First-principles data

formula	symmetry	theory	remark	DOS within ~0.2 eV of E_F [states/eV per atom]	largest atomic spin magnetic moment [μB]
ScTi4Tl5	P4/mmm	GGA-PBEsol	doubtful	0.937	0.000